| Crystal | Symmetry | Case | Functional | Remark | Result |
|---|---|---|---|---|---|
| (001)-oriented rock-salt KF surface | - | 10.6-Å-thick slab | PBEsol | - | ⟨d_NN⟩ 2.621 angstrom; film thickness measured between the outermost atomic centers 7.933 angstrom; shortest interatomic contact 2.617 angstrom |
| orthorhombic WTe2 | - | 2D sheet, 2L | PBE+D3(BJ) | - | ⟨d_NN⟩ 2.742 angstrom; vertical distance between the top and bottom atoms 11.03 angstrom; average layer spacing d_avg 6.854 angstrom |
| (11-20)-oriented hexagonal TiP surface | P63/mmc | 8.6-Å-thick slab | PBEsol | - | ⟨d_NN⟩ 2.374 angstrom; film thickness measured between the outermost atomic centers 7.332 angstrom; shortest interatomic contact 2.312 angstrom |
| (10-10)-oriented wurtzite GaAs surface | P63mc | 13.9-Å-thick slab | PBEsol | - | ⟨d_NN⟩ 2.439 angstrom; film thickness measured between the outermost atomic centers 12.11 angstrom; shortest interatomic contact 2.376 angstrom |
| Fe3Pt | - | thin film exposing the (111) face, ~8 Å thick, outermost Pt replaced by Ni | PBEsol | - | ⟨d_NN⟩ 2.511 angstrom; vertical distance between the top and bottom atoms 6.206 angstrom; distance from a substituted site to the nearest host atom in the film 2.481 angstrom |
| (111)-oriented cubic In3Mg surface | Pm-3m | 10.7-Å-thick slab | PBE | - | ⟨d_NN⟩ 3.213 angstrom; film thickness measured between the outermost atomic centers 7.988 angstrom; shortest interatomic contact 3.179 angstrom |
| monoclinic GaCuSTe | Pm | 2D sheet, 2L | PBE+D3(BJ) | - | ⟨d_NN⟩ 2.389 angstrom; vertical distance between the top and bottom atoms 13.50 angstrom; average layer spacing d_avg 7.559 angstrom |
| (100)-oriented tetragonal HgNa2O2 surface | I4/mmm | 3.5-Å-thick slab | PBE | - | ⟨d_NN⟩ 2.064 angstrom; film thickness measured between the outermost atomic centers 2.272 angstrom; shortest interatomic contact 1.985 angstrom |
| Li3Ga2 | R-3m | (0001) surface, 9.2 Å film | PBEsol | doubtful | ⟨d_NN⟩ 2.569 angstrom; shortest interatomic contact 2.469 angstrom |
| CdHgTe2 | P3m1 | (11-20) surface, 9.2 Å film | r2SCAN | - | ⟨d_NN⟩ 2.787 angstrom; film thickness measured between the outermost atomic centers 7.384 angstrom; shortest interatomic contact 2.763 angstrom |
| CsPbBr3 | Pnma | (010) surface, 6.7 Å film | LDA | - | ⟨d_NN⟩ 2.955 angstrom; film thickness measured between the outermost atomic centers 6.774 angstrom; shortest interatomic contact 2.779 angstrom |
| (11-20)-oriented hexagonal Li3As surface | P6/mmm | 6.8-Å-thick slab | PBE | - | ⟨d_NN⟩ 2.425 angstrom; film thickness measured between the outermost atomic centers 4.782 angstrom; shortest interatomic contact 2.402 angstrom |
| (11-20)-oriented rhombohedral ZnK4CSe surface | R3m | 5.5-Å-thick slab | PBE | - | ⟨d_NN⟩ 2.577 angstrom; film thickness measured between the outermost atomic centers 3.623 angstrom; shortest interatomic contact 1.858 angstrom |
| (11-20)-oriented hexagonal Na3N surface | P6/mmm | 6.6-Å-thick slab | PBEsol | - | ⟨d_NN⟩ 2.340 angstrom; film thickness measured between the outermost atomic centers 5.021 angstrom; shortest interatomic contact 2.301 angstrom |
| orthorhombic MoSSe | Imm2 | 2D sheet, 2L | PBE+D3(BJ) | - | ⟨d_NN⟩ 2.441 angstrom; vertical distance between the top and bottom atoms 9.674 angstrom; average layer spacing d_avg 6.253 angstrom |
| HfTaB2 | P4/mmm | (110) surface, 7.0 Å film | r2SCAN | - | ⟨d_NN⟩ 2.311 angstrom; film thickness measured between the outermost atomic centers 5.003 angstrom; shortest interatomic contact 2.209 angstrom |
| SnS2 | I-42d | (110) surface, 10.8 Å film | PBE | - | ⟨d_NN⟩ 2.377 angstrom; film thickness measured between the outermost atomic centers 10.57 angstrom; shortest interatomic contact 2.230 angstrom |
| (110)-oriented zinc-blende BiGa surface | - | 9.0-Å-thick slab | PBEsol | - | ⟨d_NN⟩ 2.730 angstrom; film thickness measured between the outermost atomic centers 7.339 angstrom; shortest interatomic contact 2.720 angstrom |
| (0001)-oriented trigonal Mg2CaSb2 surface | P-3m1 | 7.6-Å-thick slab | PBE | - | ⟨d_NN⟩ 2.885 angstrom; film thickness measured between the outermost atomic centers 5.091 angstrom; shortest interatomic contact 2.771 angstrom |
| (001)-oriented rock-salt HfN surface | Fm-3m | 9.0-Å-thick slab | PBEsol | - | ⟨d_NN⟩ 2.172 angstrom; film thickness measured between the outermost atomic centers 6.819 angstrom; shortest interatomic contact 2.096 angstrom |
| (110)-oriented W surface | - | 4.5-Å-thick slab | PBEsol | - | ⟨d_NN⟩ 2.601 angstrom; film thickness measured between the outermost atomic centers 2.069 angstrom; shortest interatomic contact 2.601 angstrom |
| MoN | P63/mmc | (10-10) surface, 7.4 Å film | PBEsol | - | ⟨d_NN⟩ 2.105 angstrom; film thickness measured between the outermost atomic centers 6.254 angstrom; shortest interatomic contact 2.085 angstrom |
| (010)-oriented orthorhombic MoWNb surface | Fmm2 | 4.6-Å-thick slab | PBE | - | ⟨d_NN⟩ 2.622 angstrom; film thickness measured between the outermost atomic centers 2.351 angstrom; shortest interatomic contact 2.551 angstrom |
| GaP | - | thin film exposing the (11-20) face, ~8 Å thick, outermost P replaced by As | PBE | - | ⟨d_NN⟩ 2.382 angstrom; vertical distance between the top and bottom atoms 6.508 angstrom; distance from a substituted site to the nearest host atom in the film 2.423 angstrom |
| ZrTi2N3 | P-3m1 | (10-10) surface, 8.0 Å film | PBEsol | - | ⟨d_NN⟩ 2.017 angstrom; film thickness measured between the outermost atomic centers 6.770 angstrom; shortest interatomic contact 1.926 angstrom |
| (010)-oriented orthorhombic Al3AsSb2 surface | Imm2 | 6.4-Å-thick slab | r2SCAN | - | ⟨d_NN⟩ 2.542 angstrom; film thickness measured between the outermost atomic centers 4.757 angstrom; shortest interatomic contact 2.473 angstrom |
| (010)-oriented monoclinic In4NPAs2 surface | Cm | 10.3-Å-thick slab | PBE | - | ⟨d_NN⟩ 2.385 angstrom; film thickness measured between the outermost atomic centers 9.145 angstrom; shortest interatomic contact 2.098 angstrom |
| monoclinic ZrHf2S6 | C2/m | 2D sheet, 2L | PBE+D3(BJ) | - | ⟨d_NN⟩ 2.540 angstrom; vertical distance between the top and bottom atoms 8.694 angstrom; average layer spacing d_avg 5.774 angstrom |
| rhombohedral BiSbSTe2 | R3m | 2D sheet, 2L | PBE+D3(BJ) | - | ⟨d_NN⟩ 2.924 angstrom; vertical distance between the top and bottom atoms 16.97 angstrom; average layer spacing d_avg 9.748 angstrom |
| (110)-oriented orthorhombic Sn2S3Te surface | Imm2 | 16.3-Å-thick slab | PBE | - | ⟨d_NN⟩ 2.631 angstrom; film thickness measured between the outermost atomic centers 14.76 angstrom; shortest interatomic contact 2.491 angstrom |
| TiSiC2 | P3m1 | (11-20) surface, 4.9 Å film | PBEsol | - | ⟨d_NN⟩ 1.867 angstrom; film thickness measured between the outermost atomic centers 3.474 angstrom; shortest interatomic contact 1.795 angstrom |
| PdPb2Sn2 | P2/c | (100) surface, 6.0 Å film | PBE | - | ⟨d_NN⟩ 2.842 angstrom; film thickness measured between the outermost atomic centers 2.977 angstrom; shortest interatomic contact 2.796 angstrom |